{"formula": "AlAs", "sg": "F-43m", "case": "shifted antiphase boundary on (110), after sliding sideways from the ideal structure", "xc": "DFT-r2SCAN", "remark": "not checked against measurements", "planar fault energy [mJ/m²]": 631}
{"formula": "the aqueous cleavage of the Si-N bond of SiF3-N(SiH3)2 (a cluster model of silicon nitride) by H2F3⁻", "case": "3 further explicit waters, etchant at 1 mol/L, associative path", "xc": "ωB97M-V/SMD//B3LYP-D4", "remark": "this method missed its lab check", "third-intermediate (adduct) electronic energy relative to the reactants at infinite separation [kJ mol⁻¹]": -150.9, "electronic energy of the exit-channel complex relative to the separated-reactant asymptote [kJ mol⁻¹]": -155.2}
{"formula": "c-Si", "case": "point defect Ru_i, charge +1, spin 1/2, about D2d symmetry, nucleus: Si with 4 Si at 2.33 to 2.36 Å, 4.8 Å from the atom with the most spin, mean of 4 alike", "xc": "r2SCAN on HSE06 geometries", "N↑ − N↓ in the atom's Voronoi cell [electrons]": 0.000}
{"formula": "IrCl3* + BH2* → IrCl2* + BH2Cl* on Ir(111)", "xc": "optB88-vdW//rev-vdW-DF2", "remark": "the same calculation in rev-vdW-DF2 missed its lab check; only an estimate, as no saddle converged; further bonds break past the saddle", "ΔE‡ from the separately adsorbed reactants [eV]": 0.43}
{"formula": "InGaZnO4 (amorphous)", "case": "Ga atom (bonded to 4 O; 3.96 Å from the defect) at an O vacancy holding one H (charge -1; as H on metal; the missing O was bonded to 3 In and 1 Ga; nearest metals Ga at 1.5 Å, Zn at 1.9 Å, Ga at 2.2 Å, Zn at 3.2 Å and Ga at 3.3 Å)", "xc": "DFT-r2SCAN", "remark": "not checked against measurements; a learned potential made the glass; metals trap two of the electrons, and in HSE06 such forms are almost never as stable as charge +1; without the cell's charged background, about 0.2 eV higher per unit of positive charge; with the core hole its sign may differ", "Ga 1s binding energy shift in the initial-state approximation, relative to the Ga mean in the pristine film [eV]": -0.16, "Ga 1s binding energy shift in the initial-state approximation, relative to the same atom without the defect [eV]": 0.03}
{"formula": "anatase TiO2 with 1 Hf for Ti in 16 formula units", "case": "stress-free, space group P-4m2, the ideal anatase cell's axes a ≤ b, single domain at 0 K and fixed strain", "xc": "DFT (LDA)", "remark": "the same calculation in r2SCAN+rVV10 missed its lab check", "effective k value along b over ±1 MV/cm": 55.1, "b-axis polarization induced by an electric field of 1 MV/cm [μC/cm²]": 4.79, "energy storage density at 1 MV/cm along b [J/cm³]": 2.37}
{"formula": "the gas-phase reaction SnF4(SMe2) → SnF4 + Me2S", "xc": "a collision-limit estimate on r2SCAN-D4//PBE0-D3(BJ)", "remark": "not checked against measurements", "log10 of the upper limit to the high-pressure-limit rate constant (s⁻¹) at 200 °C": 6.2, "log10 of the upper limit to the high-pressure-limit rate constant (s⁻¹) at 300 °C": 8.2, "log10 of the upper limit to the high-pressure-limit rate constant (s⁻¹) at 400 °C": 9.6}
{"formula": "N-decorated O vacancy near the interface of amorphous Al2O3 on amorphous InGaZnO4", "case": "0.7 Å into the amorphous InGaZnO4 from interface 2", "xc": "DFT-r2SCAN", "remark": "one site in one model; not checked against measurements", "energy required to remove the N atom to a free neutral atom at fixed defect charge +1 [eV]": 5.15, "energy required to remove the N atom to a free neutral atom at fixed defect charge 0 [eV]": 5.12}